| compound | space group | system | functional | remark | result |
|---|---|---|---|---|---|
| orthorhombic C1 F1 N1 | Imm2, No. 44 | at 2 GPa | mTASK | - | directionally averaged hole effective mass (harmonic mean) 2.973 m₀ |
| tetragonal XeF2 (xenon(II) fluoride) | I4/mmm, No. 139 | -1.5% strain applied along the [001] axis | r2SCAN+rVV10 | - | directionally averaged hole effective mass (harmonic mean) 1.822 m₀ |
| orthorhombic Cs3 O4 Sb1 | Imm2, No. 44 | - | BEEF-vdW | doubtful | directionally averaged hole effective mass (harmonic mean) 6.136 m₀ |
| monoclinic C10H8As3O6V | C2, No. 5 | - | HSE06+D3(BJ) | doubtful | directionally averaged hole effective mass (harmonic mean) 4.209 m₀ |
| Sc4As2Se3 | C2/m | - | BEEF-vdW | doubtful: the gap is so narrow that the bands may be inverted | directionally averaged hole effective mass (harmonic mean) 0.417 m₀ |
| monoclinic Cu2SiS3 | - | +1.5% biaxial strain parallel to (001) | r2SCAN+D3(BJ)-ATM | - | directionally averaged hole effective mass (harmonic mean) 0.810 m₀; E_strained − E_unstrained 4.305 meV/atom; half-trace of the in-plane stress tensor (compression negative) 2.635 GPa |
| HfS3 | P21/m | -3% uniaxial strain along [100] | TASK | - | directionally averaged hole effective mass (harmonic mean) 0.776 m₀ |
| monoclinic C5H5ClIN | P2_1/m, No. 11 | -1.5% strain applied along the [001] axis | r2SCAN+D4 | - | directionally averaged hole effective mass (harmonic mean) 3.422 m₀ |
| monoclinic Ca1 Pb1 Sn1 Sr1 Te4 | P2/m, No. 10 | +3% strain applied along the [010] axis | MVS | - | directionally averaged hole effective mass (harmonic mean) 0.344 m₀ |
| Ge2S3H2 | R-3 | +0.75% biaxial strain in the (0001) plane | r2SCAN+D3(BJ) | doubtful: two programs disagree under rev-vdW-DF2 | directionally averaged hole effective mass (harmonic mean) 6.972 m₀ |
| tetragonal ordered Hg0.25Zn0.75Se | I-42m, No. 121 | - | TASK | - | directionally averaged hole effective mass (harmonic mean) 0.300 m₀ |
| monoclinic As1 Mg2 P3 Sn2 | C2, No. 5 | - | DFT-LDA | - | directionally averaged hole effective mass (harmonic mean) 0.230 m₀ |
| hexagonal Kr (krypton) | P6_3/mmc, No. 194 | - | r2SCAN+D3(BJ) | - | directionally averaged hole effective mass (harmonic mean) 2.257 m₀ |
| HP1-SiS2 | P21/c | - | TASK | - | directionally averaged hole effective mass (harmonic mean) 1.959 m₀ |
| SrLa2SnO6 | R-3 | - | r2SCAN meta-GGA | - | directionally averaged hole effective mass (harmonic mean) 1.215 m₀ |
| Al4CO4 | Cmc21 | +2% biaxial strain in the (001) plane | HSE06 hybrid DFT | doubtful | directionally averaged hole effective mass (harmonic mean) 2.184 m₀ |